Computed values

second transition state in the aqueous cleavage of the Si-O bond of Si(OSiH3)2(CH3)-OSiH3 (a cluster model of a low-k organosilicate) by OH⁻, 3 further explicit waters, etchant at 1 mol/L, associative path; at this point: Si-O breaks | B3LYP-D4/C-PCM | distance between the central Si and the leaving O: 2.318 angstrom | imaginary frequency (absolute value): 128 1/cm
the reactant complex of the gas-phase reaction Si(OCH3)3(CH2CH2CH3) + Si(CH3)(OSiH3)3 → Si(CH3)(OCH3)2(CH2CH2CH3) + Si(OCH3)(OSiH3)3, singlet; second reactant: a molecular model of a methyl; surface modeled: a low-k organosilicate | ωB97X-D3(BJ) | Si-O bond distance (bond that forms during the reaction): 3.45 angstrom | bond order (Mayer) of the Si–O bond formed on going from reactants to products: 0.00